We ran r2SCAN+rVV10 on Ca-substituted polar orthorhombic ZrO2 with Ca on 3.12% of cation sites and 1.56% of the O sites vacant to compensate it ((111) thin film under 0% biaxial strain, one quasirandom Zr31CaO63 supercell) and found that its mean Born effective charge on Ca atoms is 2.55 e, its mean Born effective charge on Zr atoms is 5.34 e and its mean Born effective charge on O atoms is -2.67 e.

We ran r2SCAN+rVV10 on tetragonal P42/nmc ZrO2 with Ca substituting 9.38% of the cation sites and charge-compensating vacancies on 4.69% of the O sites (relaxed lattice parameters and positions (zero stress), one Zr29Ca3O61 SQS, no configurational averaging) and found that its mean Born effective charge on Ca atoms is 2.51 e, its mean Born effective charge on Zr atoms is 5.37 e and its mean Born effective charge on O atoms is -2.68 e.

When Ca-substituted polar orthorhombic Hf0.5Zr0.5O2 with Ca on 3.12% of cation sites and 1.56% of the O sites vacant to compensate it ((111) thin film under 0% biaxial strain, one quasirandom Zr16Hf15CaO63 supercell) is calculated with r2SCAN+rVV10, the mean Born effective charge on Ca atoms is 2.54 e, the mean Born effective charge on Hf atoms is 5.22 e, the mean Born effective charge on Zr atoms is 5.30 e and the mean Born effective charge on O atoms is -2.63 e.

We ran r2SCAN+rVV10 on monoclinic Hf0.5Zr0.5O2, space group P21/c, doped with calcium (6.25% of cation sites) and containing 3.12% compensating oxygen vacancies (epitaxially strained to the (001) plane of the polar phase at +2% biaxial strain, in its own lowest-energy orientation, single Hf15Zr15Ca2O62 SQS) and found that its mean Born effective charge on Ca atoms is 2.55 e, its mean Born effective charge on Hf atoms is 5.12 e, its mean Born effective charge on Zr atoms is 5.19 e and its mean Born effective charge on O atoms is -2.58 e.

We ran r2SCAN+rVV10 on Ca-substituted polar orthorhombic HfO2 with Ca on 3.12% of cation sites and 1.56% of the O sites vacant to compensate it ((111) thin film under +2% biaxial strain, one quasirandom Hf31CaO63 supercell) and found that its mean Born effective charge on Ca atoms is 2.53 e, its mean Born effective charge on Hf atoms is 5.17 e and its mean Born effective charge on O atoms is -2.58 e.

When polar orthorhombic (Pca21) HfO2 with Ca on 6.25% of the cation sites and compensating vacancies on 3.12% of the O sites ((111) film at 0% biaxial strain, one quasi-random Hf30Ca2O62 cell) is calculated with r2SCAN+rVV10, the mean Born effective charge on Ca atoms is 2.54 e, the mean Born effective charge on Hf atoms is 5.14 e and the mean Born effective charge on O atoms is -2.57 e.